According to r²SCAN, orthorhombic Hf3MoSi2 [Cmmm] has a near-Fermi-level density of states (DOS, window half-width ≈ 0.2 eV) of 0.642 states/eV per atom.

According to rev-vdW-DF2, cubic AlPdSn [F-43m] has a near-Fermi-level density of states (DOS, window half-width ≈ 0.2 eV) of 0.341 states/eV per atom, an avg. Fermi velocity vF of 9.801 10⁵ m/s, a polycrystalline shear modulus in the Voigt-Reuss-Hill approximation of 29.53 GPa, an E_VRH of 80.29 GPa, an elastic stiffness coefficient c11 of 129.8 GPa and an elastic stiffness coefficient c12 of 78.16 GPa.

At the LDA level, tetragonal AgMgPd2 [P4/mmm] (on the lattice of MgPd2Zn) shows a near-Fermi-level density of states (DOS, window half-width ≈ 0.2 eV) of 0.244 states/eV per atom and an avg. Fermi velocity vF of 10.04 10⁵ m/s.

At the optB86b-vdW level, rhombohedral indium(III) antimonide [R-3m] shows a near-Fermi-level density of states (DOS, window half-width ≈ 0.2 eV) of 0.649 states/eV per atom and an avg. Fermi velocity vF of 9.778 10⁵ m/s.

According to WC, tetragonal Ga5RuSc [P4/mmm] has a near-Fermi-level density of states (DOS, window half-width ≈ 0.2 eV) of 0.351 states/eV per atom.

According to r²SCAN, cubic MgPdRhY [F-43m] has a near-Fermi-level density of states (DOS, window half-width ≈ 0.2 eV) of 0.456 states/eV per atom, an avg. Fermi velocity vF of 4.789 10⁵ m/s, a directionally averaged bare plasma frequency of 4.610 eV and an orientation-averaged ρλ product of 12.71 10⁻¹⁶ Ω m².

At the r²SCAN level, hexagonal Al3RhSn2Zr3 [P-62m] shows a near-Fermi-level density of states (DOS, window half-width ≈ 0.2 eV) of 0.800 states/eV per atom.

According to LDA, BaCoNiAs2 [I-4m2] (on the lattice of BaCoNiP2) has a near-Fermi-level density of states (DOS, window half-width ≈ 0.2 eV) of 0.993 states/eV per atom, a spin polarisation of the electronic states near the Fermi level of -8.29 % and a max. atomic spin moment ms of 0.303 μB.

According to rVV10, HfCo3Al2 [P4/mmm] has a near-Fermi-level density of states (DOS, window half-width ≈ 0.2 eV) of 0.534 states/eV per atom.

According to vdW-DF3-opt2, Sn3S2Te4 [P3m1] has a near-Fermi-level density of states (DOS, window half-width ≈ 0.2 eV) of 0.569 states/eV per atom.

At the GGA-PBEsol level, orthorhombic In3Nb5 [Cmmm] shows a near-Fermi-level density of states (DOS, window half-width ≈ 0.2 eV) of 0.630 states/eV per atom.

According to r2SCAN+D3(BJ)-ATM, rhombohedral Ag2GaSr [R-3m] (-1.6% uniaxial strain along [1-100]) has a near-Fermi-level density of states (DOS, window half-width ≈ 0.2 eV) of 0.465 states/eV per atom, an avg. Fermi velocity vF of 7.064 10⁵ m/s, an E(ε) − E(0) of 1.691 meV/atom and a uniaxial stress (tension positive) of -1.405 GPa.

At the GGA-PBEsol level, tetragonal BeCu2GeTe4 [I-42m] (on the lattice of BeCu2SiTe4) shows a near-Fermi-level density of states (DOS, window half-width ≈ 0.2 eV) of 0.165 states/eV per atom.

According to r²SCAN, VAu [P4/nmm] (at 16 GPa) has a near-Fermi-level density of states (DOS, window half-width ≈ 0.2 eV) of 0.572 states/eV per atom, an avg. Fermi velocity vF of 3.761 10⁵ m/s, a spin polarisation of the electronic states near the Fermi level of 24.70 % and a max. atomic spin moment ms of 0.774 μB.

According to r²SCAN, TaRhCo [P63/mmc] has a near-Fermi-level density of states (DOS, window half-width ≈ 0.2 eV) of 0.905 states/eV per atom.

At the HSE level, La2Cu2Sn [Immm] shows a near-Fermi-level density of states (DOS, window half-width ≈ 0.2 eV) of 0.603 states/eV per atom.